Calculated properties

With optB88-vdW//rev-vdW-DF2, we obtain for RhH(PF3)3* → RhH(PF3)2* + PF3* on Al/Rh-terminated RhAl(110) (remark: this method puts whole depositions too far uphill) a Δ_rE for separately adsorbed species of -0.66 eV. With harmonic transition-state theory on optB88-vdW//rev-vdW-DF2, we obtain for the reaction Al(N(CH3)2)(iPr-amd)* → Al(iPr-amd)* + N(CH3)2* on Al/Co-terminated CoAl(110) (iPr-amd: N,N'-diisopropylacetamidinate) (remark: the same calculation in rev-vdW-DF2 missed its lab check on barriers) a lg(k_fwd/s⁻¹) at 200 °C of 4.9, a lg(k_fwd/s⁻¹) at 300 °C of 6.3, a lg(k_fwd/s⁻¹) at 400 °C of 7.2 and a base-10 logarithm of the per-site reverse rate constant in s⁻¹ at 300 °C and unit coverages of 7.1. With r2SCAN, we obtain for substitutional N at the O site in a-InGaZnO with In:Ga:Zn = 1:3:2 (host O site (original neighbors: Ga 1.84 Å, Zn 1.89 Å, In 2.16 Å), Fermi level: CBM, references: 1/2 N2, 1/2 O2) (remark: a learned potential made the glass; not checked against measurements, and a related check on crystals missed; one site in one model; may include the glass's own relaxation) an energy of formation for charge state +1 of 5.66 eV and an energy of formation for charge state -1 of 3.92 eV. Calculations on SiMe3(NMe2) adsorbed on fluorinated α-Al2O3(0001), with 15.3 bridging F per nm² (coverage 0.73 per nm², intact) with RPBE-D3//r2SCAN+rVV10 (remark: not checked against measurements) yield an E_ad (negative values indicate attraction to the surface) of -0.49 eV. Calculations on NH2N adsorbed on Ru(10-15) with rev-vdW-DF2 yield a net adsorbate charge (Bader partitioning of the electron density) of -0.62 e, a work function change upon adsorption at one adsorbate per 1.35 nm² of -0.35 eV and an upper end of the adsorbate's harmonic vibrational spectrum of 3362 cm-1. Calculations on an O atom (bonded to 2 In, 1 Ga and 1 Zn at 1.92 to 2.27 Å) in non-crystalline InGaZnO4 formed by cooling at 3 kelvin per picosecond (defect-free, melt-quenched sample 8) with HSE06 on r2SCAN geometries (remark: such values missed their lab check; a learned potential made the glass) yield a ¹⁷O quadrupolar coupling constant C_Q of 1.56 MHz. Calculations on an In atom (bonded to 5 O at 2.06 to 2.13 Å) in amorphous In-Ga-Zn oxide (In:Ga:Zn = 10:1:1) (defect-free, quenched sample 1) with LAK on r2SCAN geometries (remark: such values missed their lab check, which had only other elements; a learned potential made the glass) yield a quadrupole coupling constant C_Q of ¹¹⁵In of 248 MHz. With optB88-vdW//rev-vdW-DF2, we obtain for c-C(CH3)CH2CH2CH2CH/Pt(111) (remark: the same calculation in rev-vdW-DF2 missed its lab check) an adsorption energy, with more negative values meaning stronger binding of -1.60 eV and a formation energy relative to CH4(g) and H2(g) of 3.64 eV. Calculations on the H-transfer step from adsorbed CH3NHCH to the W(110) surface, CH3NHCH* → CH3NHC* + H* with rev-vdW-DF2 (remark: not checked against measurements) yield a Δ_rE for separately adsorbed species of -0.61 eV. Calculations on the gas-phase reaction CH3CH2SH + SiCl(OSiH3)3 → HCl + Si(OSiH3)3(SCH2CH3) (second reactant: a molecular model of a chloride; surface modeled: silica) with ωB97M-V//ωB97X-D3(BJ) (remark: not checked against measurements) yield an enthalpy change of the reaction at 298 K of 39.4 kJ/mol, a molar Gibbs energy change on reaction at 100 °C and a pressure of 1 bar of 60.2 kJ/mol, a molar Gibbs energy change on reaction at 200 °C and a pressure of 1 bar of 65.9 kJ/mol, a molar Gibbs energy change on reaction at 300 °C and a pressure of 1 bar of 71.6 kJ/mol and a molar Gibbs energy change on reaction at 400 °C and a pressure of 1 bar of 77.2 kJ/mol. With PBEsol, we obtain for gold as a solute on the (111) face of cubic Ni (nickel) (space group Fm-3m) (Au dopant occupying a surface Ni lattice site at the step foot, one dopant per 7.3 Å step length, non-reconstructed (332) vicinal slab, 11.3 Å terraces, close-packed B-step with a triangular microfacet) a local magnetic moment on Au of 0.0 μ_B. Calculations on Hf-site Al complexed with O-site N (Al_Hf–N_O) in m-hafnium dioxide (charge +1, spin 1/2, on the O site with 3 Hf at a mean 2.08 Å, about C1 symmetry, nucleus: O with 1 Al at 1.87 Å and 2 Hf at 2.07 to 2.10 Å, 2.47 Å from the atom with the most spin) with HSE06 (remark: this charge is never the stable one) yield a smallest-magnitude principal value of the ¹⁷O hyperfine tensor of -14.8 MHz, an intermediate-magnitude principal value of the ¹⁷O hyperfine tensor of -15.1 MHz, an oxygen-17 hyperfine interaction tensor eigenvalue farthest from zero of -30.5 MHz and a core spin-polarisation contribution to A_iso(¹⁷O) of 3.80 MHz.